Calculated properties

r2SCAN ΔSCF predicts that an O atom (bonded to 3 Hf at 2.00 to 2.13 Å; 2.4 Å from the defect's centre; 4.1 Å into the amorphous HfO2 from the electrode's outer plane) at interstitial O (2.2 Å into the amorphous HfO2 from the electrode's outer plane) in a stack of amorphous HfO2 between TaN(001) electrodes with 4.8 more O per nm² (remark: atoms' shifts narrowly missed their lab check; one small model of the interface; the stack has a lower, rebuilt form) has a ΔEB(O 1s) relative to the same atom in the defect-free system of -0.31 eV.

PBE0-D3(BJ)//ωB97X-D3(BJ) gives the unimolecular gas-phase decomposition of FeH(CO)3 to FeH(CO)2 + CO (remark: not checked against measurements; a ground state's spin is unsure) a bond dissociation energy D_0 of 1.63 eV.

LC-ωPBE-D3(BJ)/SMD//B3LYP-D4 with no outer waters and a literature proton hydration energy gives the aqueous equilibrium [Ti(OH)4(H2O)2] + CH3O3S⁻ + H⁺ ⇌ [Ti(CH3O3S)(OH)3(H2O)2] + H2O (ligand, in any protonation state: methanesulfonate) (remark: not checked against measurements, and ωB97M-V/SMD's mean absolute error on binding constants is 8.1 log units) a log K at 25 °C of 7.9.

r2SCAN+rVV10//rev-vdW-DF2 gives CH3CHCHC_ads → CH2CHCHC_ads + H_ads on silicon-terminated TiSi2(111) with the C54 structure (remark: the same calculation in rev-vdW-DF2 missed its lab check; the surface itself rearranges) a reaction barrier measured from the adsorbed reactant of 1.33 eV.

r2SCAN ΔSCF on HSE06 geometries gives a Si atom (bonded to 3 O at 1.62 Å and 1 Si at 2.44 Å; 1.1 Å from the defect's centre; 2.3 Å into the amorphous SiO2 from the interface) at an O vacancy (charge 0; 1.4 Å into the amorphous SiO2 from the interface) in a stack of SiO2-covered Si(001) (model #2) (remark: atoms' shifts narrowly missed their lab check; one small model of the interface; the frozen core made Si's shifts 12% too large in test molecules; includes this model's interface dipole) a Si 2p binding energy shift with respect to the average in the interior of defect-free silicon of 3.02 eV.

r2SCAN+rVV10 predicts that a surface In atom (bonded to 6 O; 1.2 Å below the surface's top heavy atom; one of 10 alike) of hydroxylated bixbyite In2O3(111) surface with 3.4 bridging OH groups per nm² has a shortest In-O bond distance of 2.09 Å and a largest bonded In–O distance of 2.31 Å.

ωB97M-V//ωB97X-D3(BJ) gives removal of a neutral OH fragment from FeO(OH)2⁺ in vacuum to leave FeO(OH)⁺ (remark: not checked against measurements; a ground state's spin is unsure; spin-contaminated) a D(0 K) of 2.36 eV.

HSE06 gives an adatom of O on free-standing monolayer ZrNCl (β) (remark: the same atoms are lower as another defect; not checked against measurements) an E_f(q = 0), O2 gas reference of 1.53 eV.

RPBE//rev-vdW-DF2 gives the reaction Si(CH3)3* → Si(CH3)2* + CH3* on Ru(0001) (remark: not checked against measurements) a reaction energy E_rxn, non-interacting separate adsorbates of -0.43 eV.

optB88-vdW//r2SCAN+rVV10 predicts that Mo(CO)6 adsorbed on a full inhibitor layer of trimethoxy(propyl)silane (bound by Si(nPr)(OMe)3 + H* → SiC5H13O2* + CH4O; 2.8 per nm²) on amorphous SiO2 with 4.1 OH per 100 Å² of surface (in-plane cell area 1.45 nm²) (remark: not checked against measurements; one patch of a glass that a learned potential made; the slab has a lower form) has an energy of molecular adsorption, with negative values meaning bound of -0.65 eV.

rev-vdW-DF2 predicts that CH3NH2 adsorbed on Si-terminated MnP-type RhSi(011) (axes b < a < c) (remark: this method missed its lab check on binding energies) has a ΔG_ads (harmonic approximation, 200 °C, 10 Pa) of -0.18 eV, a ΔG_ads (harmonic approximation, 300 °C, 10 Pa) of 0.07 eV and a ΔG_ads (harmonic approximation, 400 °C, 10 Pa) of 0.31 eV.

r2SCAN+rVV10 gives monoclinic Hf0.5Zr0.5O2, space group P21/c, doped with scandium (6.25% of cation sites) and containing 1.56% compensating oxygen vacancies (coherent with the (001) plane of the polar phase at +3% biaxial strain, in its own most stable orientation, one SQS supercell (Hf15Zr15Sc2O63)) (remark: not checked against measurements) a total energy difference with respect to the Pca2_1 ferroelectric film of -104.3 meV per formula unit.

r2SCAN+rVV10//rev-vdW-DF2 gives AlCpI2 adsorbed on Al/Ni-terminated NiAl(110) (remark: the same calculation in rev-vdW-DF2 missed its lab check on binding energies; some starts fell apart, so it may be short-lived) a ΔG_ads (harmonic approximation, 200 °C, 10 Pa) of -0.64 eV, a ΔG_ads (harmonic approximation, 300 °C, 10 Pa) of -0.37 eV and a ΔG_ads (harmonic approximation, 400 °C, 10 Pa) of -0.11 eV.

r²SCAN predicts that an H atom (neighbours Zn at 1.71 Å (which has 3 O), Zn at 2.00 Å (5 O); nearest O at 2.22 and 2.42 Å) with the most spin in its sphere at interstitial H (charge 0; as H on metal; nearest metals Zn at 1.7 Å, Zn at 2.0 Å, Ga at 2.7 Å, Zn at 2.9 Å and In at 3.2 Å) in amorphous InGaZnO4 (remark: a learned potential made the glass; this form is never the stable one in HSE06) has an atomic s spin population ρs in the PAW sphere of 0.229 electrons.

HSE06 on r2SCAN+rVV10 geometries gives antiparallel bilayer PtSe2 with AbC AcB stacking (bottom-up stacking notation, uppercase anions, clamped-ion calculation in an external out-of-plane field D/ε0 (up is positive), top-minus-bottom vacuum potential difference with the external ramp removed) (remark: not checked against measurements) an electrostatic potential jump at a displacement field of -2 V/nm of -1889.7 mV, an electrostatic potential jump at a displacement field of 0 V/nm of 85.2 mV and an electrostatic potential jump at a displacement field of 2 V/nm of 2059.8 mV.

ωB97X-D3(BJ) gives the transition state (MoCl5 + Si(OH)(OSiH3)3 → Mo(OSi(OSiH3)3)Cl4 + HCl, gas phase) (doublet path; second reactant: a molecular model of a lone silanol; surface modeled: silica) an imaginary-mode wavenumber (magnitude) of 973 cm^-1, a net Hirshfeld charge on the first reactant moiety of 0.08 e and an excess of spin-up over spin-down electrons on the first reactant's atoms of 0.99.

r2SCAN on r2SCAN+rVV10 geometries predicts that the reaction Al-O + H2O → Al-OH + H-O of one molecule with one Al-O bond in a-Zr2Al2O7 (single typical site, bond length 1.82 Å, target Al coordination: 5 O, leaving O coordination: 1 Al and 2 Zr, angles to the bond at O: 108°, 136°) (remark: not checked against measurements; a learned potential made the glass; other bonds change too; the search is unsure in glasses with a metal) has a reactant complex energy with respect to the isolated molecule and the empty glass of 1.34 eV.

r2SCAN on r2SCAN+rVV10 geometries gives a free-standing SnO2(110) thin film (rutile, P42/mnm, 4 cation layers) (2×1 cell, with 2 × (O replaced by 2 F) on each face per 43 Å² cell) (remark: not checked against measurements) a surface energy γ (mean of both faces, relative to the crystal and free HF and H2O at 0 K) of -0.10 J/m², an energy relative to the bulk rutile (P42/mnm) phase and free HF and H2O at 0 K of -32.1 meV per cation, an E_sub per substitution of 2 F for one O on the pristine slab, using HF and producing H2O (negative when energetically favoured) of -1.877 eV and a size of the vacuum-level shift from one face to the other of 0.00 eV.

DD-PBE0 on r2SCAN+rVV10 geometries gives perovskite SrTiO3 with 4 Sr replaced by Ba in a supercell of 8 formula units (one quasi-random cell, (001) film at -3% biaxial strain, space group P42mc) (remark: not checked against measurements; for one orientation of the dopants) a calculated band gap Eg of 3.52 eV.

HSE06 gives nickel substituting for zirconium in monoclinic O2Zr (remark: this method missed its lab check) a maximum stable charge state of 2 e.

PW6B95-D3(BJ)//ωB97X-D3(BJ) predicts that the homogeneous gas-phase protolytic reaction between BBr3 and CH3OH producing BBr2OCH3 and HBr has an enthalpy of reaction at 298 K of -79.6 kJ/mol.

PBEsol gives fully lithiated graphite (C6Li) (after r2SCAN structural relaxation) a mean Fermi velocity vF of 8.51 ×10⁵ m/s.

r2SCAN-D4//ωB97X-D3(BJ) predicts that the reaction HfCl4(OH2)(g) + e⁻ → HfCl4⁻(g) + H2O(g) (remark: not checked against measurements) has a thermochemical threshold Eth(0 K) of -0.50 eV.

RPBE ΔSCF on r2SCAN+rVV10 geometries gives an O atom (bonded to 3 Ir of the surface; accepting an H bond from O) of reacted H2O2 (split into H2O (on Ir) and O (on Ir)) on bare Ir(111) slab (coverage 0.98 × 10¹⁴ cm⁻²) (remark: other products may be lower) an O 1s core-electron binding energy (CEBE) from EF on a scale anchored to one measured line of 530.47 eV.

r²SCAN predicts that N4Si3 in No. 176 (β-Si3N4 type, pure shear stress on the (11-20) plane in the [0001] direction) has a minimum acoustic wave modulus ρv_min² (26.2% shear strain) of 33.9 GPa.

r2SCAN + defect scattering theory predicts that nitrogen at an interstitial site in PtSi in No. 62 (remark: not checked against measurements; the crystal distorts easily, so it may depend on the cell; a host atom left its site as it relaxed) has an average residual resistivity per at.% over crystal directions, dilute limit of 37.8 μΩ cm per at.%.

harmonic transition-state theory on RPBE//rev-vdW-DF2 predicts that the surface reaction HCO_ads → CO_ads + H_ads on single-crystal Mo(110) has a 200 °C forward rate constant, log10(k/s⁻¹) of 9.0, a 300 °C forward rate constant, log10(k/s⁻¹) of 9.8, a 400 °C forward rate constant, log10(k/s⁻¹) of 10.4 and a lg(k_rev/s⁻¹) at 300 °C, site-normalised, unit coverages of 5.8.

DD-RSH-CAM predicts that niobium substituting for indium in zinc-blende InP has a nearest-neighbour distance dNN of Nb (neighbour: P), charge +2 of 2.38 Å, a niobium displacement from the lattice site in the +2 charge state of 0.08 Å, a nearest-neighbour distance dNN of Nb (neighbour: P), charge +1 of 2.44 Å, a niobium displacement from the lattice site in the +1 charge state of 0.07 Å, a nearest-neighbour distance dNN of Nb (neighbour: P), charge 0 of 2.46 Å and a niobium displacement from the lattice site in the 0 charge state of 0.06 Å.

r2SCAN + a Boltzmann size-effect model predicts that Li5N3Ni3 in No. 189 ((10-11)-oriented single crystal, current direction [-12-10], completely diffuse boundary scattering at the surfaces) (remark: not checked against measurements; its bulk resistivity comes from a calculation that missed its lab check) has a resistivity at 295 K for a film thickness of 5 nm of 680 micro-ohm cm, a resistivity at 295 K for a film thickness of 10 nm of 357 micro-ohm cm and a resistivity at 295 K for a film thickness of 20 nm of 196 micro-ohm cm.

PBE0-D3(BJ)//ωB97X-D3(BJ) predicts that the gas-phase dissociative electron attachment e⁻ + C2F5CN → CF2CF2CN⁻ + F (parent molecule: pentafluoropropionitrile) (remark: not checked against measurements) has a thermochemical threshold Eth(0 K) of 3.04 eV.

PBE0-D3(BJ)//ωB97X-D3(BJ) predicts that gaseous ReO(NMe2) (name: (dimethylamido)oxorhenium) (remark: not checked against measurements) has a vertical ionisation energy (VIE) of 7.26 eV, an AIE of 7.21 eV, an electron affinity at the fixed neutral geometry of 0.95 eV, an adiabatic electron affinity of 1.17 eV and a negative-ion vertical detachment energy of 1.42 eV.

ωB97M-V/SMD//B3LYP-D4 gives the second transition state in the aqueous oxidation of the Ge-Si bond of Ge(GeH3)2(OH)-SiH3 (a cluster model of SiGe) by H2O2 (3 further explicit waters, etchant at 1 mol/L, multistep oxidation; at this point: Ge-O forms, Ge-Si breaks, O-O breaks and 2 H transfers) a Wiberg bond order between the central Ge and the leaving Si of 0.39, an IAO partial charge of the central Ge of 0.20 e, an IAO charge on the leaving Si of 0.84 e and a WBI of the forming Ge–O bond of 0.13.